Calculations on an O atom (bonded to 2 Si at 1.62 to 1.63 Å with an angle of 120°; 2.7 Å from the defect's centre; 5.8 Å into the amorphous SiO2 from the interface) at an O vacancy (charge 0; 5.1 Å into the amorphous SiO2 from the interface) in a stack of SiO2 on Si(111) with r²SCAN ΔSCF on HSE06 geometries (remark: atoms' shifts narrowly missed their lab check; one small model of the interface) yield an O 1s core-level shift (CLS) referenced to the same atom in the defect-free cell of 0.15 eV.
With LAK ΔSCF on r²SCAN geometries, we obtain for an O atom (of a hydroxyl; neighbours Zn at 2.05 Å (which has 5 O), In at 2.15 Å (6 O); H at 0.971 Å; 0.97 Å from the defect) at interstitial H (charge -1; as a hydroxyl; nearest metals Zn at 2.7 Å, In at 2.7 Å, Ga at 3.0 Å, Ga at 3.1 Å and In at 3.2 Å) in a-InGaZnO₄ (low density, 5.24 g/cc) (remark: a learned potential made the glass; metals trap two of the electrons, and in HSE06 such forms are almost never as stable as charge +1; includes a lasting rearrangement of the glass; without the cell's charged background, about 0.2 eV higher per unit of positive charge) an O 1s binding energy relative to the average for oxygen in the defect-free film of 0.58 eV.
Calculations on an O atom (bonded to C, and to Hf of the surface; one of 2 alike) of intact adsorbed tricarbonyl(1,3-cyclohexadiene)ruthenium on hydroxylated m-HfO₂(1̄11) with terminal and bridging OH coverages of 2.3 and 2.3 nm⁻² (coverage 0.76 per nm²) with PBEsol ΔSCF on r²SCAN+rVV10 geometries (remark: not checked against measurements) yield a core-level O 1s binding-energy shift (relative to O bonded to C in gaseous Ru(chd)(CO)3) of -0.23 eV.
Calculations on an O atom (bonded to 1 Ga at 1.85 Å and 2 Al at 1.88 to 1.92 Å; 1.1 Å into the amorphous Al2O3 from the interface) in a stack of Al₂O₃-covered, gallium-terminated GaAs(001) with PBEsol ΔSCF on HSE06 geometries (remark: atoms' shifts narrowly missed their lab check; one small model of the interface) yield an O 1s XPS peak shift towards higher binding energy from the average position inside the amorphous Al₂O₃ of -1.05 eV, an O 1s XPS shift (initial-state part, referenced to the average peak position inside the amorphous Al₂O₃ film) of -0.16 eV and a final-state contribution to the O 1s core-level shift relative to the mean line inside the amorphous Al₂O₃ of -0.89 eV.